| Crystal | Symmetry | Theory | Remark | Result |
|---|---|---|---|---|
| Mn4B | Pm-3m | r2SCAN | - | max. atomic moment 4.42 Bohr magnetons; magnetization 0.85 T; modulus of the electron spin polarization P(EF) 44 %; energy by which FM order is favored over the best competing order -236 meV per magnetic atom |
| double perovskite RuNiLa₂O₆ | - | r²SCANh | - | max. atomic moment 1.66 Bohr magnetons; magnetization 0.00 T; energy by which FM order is favored over the best competing order -3 meV per magnetic atom |
| Fe₂ScSi₂ | I4/mmm | r2SCAN | - | max. atomic moment 2.50 Bohr magnetons; magnetization 0.79 T; modulus of the electron spin polarization P(EF) 7 %; energy by which FM order is favored over the best competing order 22.7 meV per magnetic atom |
| Ga₂BiO₅ | P4/nmm | r²SCAN+rVV10 | the magnetic order is undecided | max. atomic moment 0.33 Bohr magnetons; magnetization 0.12 T; modulus of the electron spin polarization P(EF) 97 %; energy by which FM order is favored over the best competing order 2 meV per magnetic atom |
| RuGaO₄ | Cmmm | r2SCAN | - | max. atomic moment 1.52 Bohr magnetons; energy by which FM order is favored over the best competing order -29 meV per magnetic atom |
| RhCoFeSbAs₄ | P2₁/c | r²SCAN+rVV10 | the magnetic order is undecided | max. atomic moment 2.83 Bohr magnetons; magnetization 0.25 T; modulus of the electron spin polarization P(EF) 23 %; energy by which FM order is favored over the best competing order 0.0 meV per magnetic atom |
| WFeO₃F₃ | R3 | r²SCAN+U+rVV10 | - | max. atomic moment 4.03 Bohr magnetons; magnetization 0.00 T; energy by which FM order is favored over the best competing order -14 meV per magnetic atom |
| V₃MgO₈ | P2₁/c | r²SCAN+U | the magnetic order is undecided | max. atomic moment 0.70 Bohr magnetons; magnetization 0.08 T; energy by which FM order is favored over the best competing order 0.0 meV per magnetic atom |
| Al₈Fe₂Cr₂Nd | Fmmm | r2SCAN | 4f moments left out | max. atomic moment 2.93 Bohr magnetons; magnetization 0.23 T; modulus of the electron spin polarization P(EF) 20 %; energy by which FM order is favored over the best competing order -159 meV per magnetic atom |
| RuMn₃N | P4̄m2 | PBEsol | the magnetic order is undecided | max. atomic moment 1.68 Bohr magnetons; magnetization 0.00 T; modulus of the electron spin polarization P(EF) 0.00 %; energy by which FM order is favored over the best competing order -69 meV per magnetic atom |
| Mn₃Y₂P₄ | Pnma | r²SCAN+rVV10 | - | max. atomic moment 3.83 Bohr magnetons; magnetization 0.00 T; modulus of the electron spin polarization P(EF) 0.00 %; energy by which FM order is favored over the best competing order -296 meV per magnetic atom |
| CuMnPo₂ | P4/nmm | r2SCAN | - | max. atomic moment 4.13 Bohr magnetons; magnetization 0.00 T; modulus of the electron spin polarization P(EF) 0.00 %; energy by which FM order is favored over the best competing order -377 meV per magnetic atom |